Simulation summary

unimolecular rate theory on r²SCAN-D4//PBE0-D3(BJ) predicts that gaseous ScBr3 (10 Pa diluted in 100 Pa N2) (remark: the same calculation in ωB97M-V missed its lab check on main-group rates; the vapour is mostly oligomers, which may decompose faster; faster routes may be missing) has a common logarithm of the upper bound to the total single-step unimolecular thermal decomposition rate by the monomer route in s⁻¹ at 100 °C of -52.7, a common logarithm of the upper bound to the total single-step unimolecular thermal decomposition rate by the monomer route in s⁻¹ at 200 °C of -37.4, a common logarithm of the upper bound to the total single-step unimolecular thermal decomposition rate by the monomer route in s⁻¹ at 300 °C of -27.5 and a common logarithm of the upper bound to the total single-step unimolecular thermal decomposition rate by the monomer route in s⁻¹ at 400 °C of -20.7.
PBEsol ΔSCF on r²SCAN+rVV10 geometries predicts that a Br atom (bonded to Al) of intact adsorbed AlBr3 on α-cristobalite SiO2(101) surface with 4.9 single silanol groups per nm² (adsorbed at an areal density of 0.61/nm²) (remark: its lab check passed, but had no case like this) has a Br 3d5/2 binding energy (referenced to the vacuum level of the adsorbate-free surface, calibrated to one measured line) of 74.91 eV.
r²SCAN-D4//ωB97X-D3(BJ) predicts that the gas-phase dissociative ionization e⁻ + HNEtMe → CH3NHCHCH3 + H⁺ + 2 e⁻ (parent molecule: ethylmethylamine) has a thermochemical threshold at 0 K of 17.22 eV.
detailed balance with unit sticking on r²SCAN+rVV10//rev-vdW-DF2 gives SiClI3 adsorbed on Si-terminated Mo3Si(110) (remark: the same calculation in rev-vdW-DF2 missed its lab check on binding energies; some starts fell apart, so it may be short-lived) a log10 of the desorption rate constant in s⁻¹ at 200 °C of -6.8, a log10 of the desorption rate constant in s⁻¹ at 300 °C of -2.7 and a log10 of the desorption rate constant in s⁻¹ at 400 °C of 0.2.